crystal & symmetry & case & theory & remark & electron effective mass [electron masses] & measured \\
\hline
WMoSrBaO$_{8}$ & I$\bar{4}$ & lattice parameters set to BaCaMoWO$_{8}$ values & DFT-PBE & - & 2.22 & - \\
forsterite (dimagnesium silicate) & - & ε_[100] = +1.6%, uniaxial & DFT-r2SCAN & - & 0.42 & - \\
YScO3 & P63/mmc & +1.6% uniaxial strain along [1-100], other dimensions held & DFT-PBE & - & 0.95 & - \\
B$_{3}$N$_{2}$P & Amm2 & - & PBE+D3(BJ) & - & 0.21 & - \\
MnCdSSe & Cm & - & DFT-PBEsol & - & 0.21 & - \\
Sn$_{3}$CdO$_{4}$ & P4mm & - & optB88-vdW & doubtful & 1.15 & - \\
ZrHfGe$_{2}$O$_{8}$ & C2/m & - & DFT-r2SCAN & - & 1.01 & - \\
Ti$_{2}$BiLiO$_{6}$ & R3 & +3% (0001) biaxial strain & DFT-PBEsol & - & 0.87 & - \\
hexagonal cadmium monosulfide & - & - & DFT-PBEsol & - & 0.12 & electron mass = 0.205 m_e (wurtzite, single crystal, exciton magneto-absorption) \\
PbCdSeTe & Pmm2 & - & PW91 & - & 0.28 & - \\
SeTiO$_{4}$ & Cmmm & - & DFT-PBEsol & - & 0.35 & - \\
sodium indate & R$\bar{3}$m & - & DFT-PBE & - & 0.28 & - \\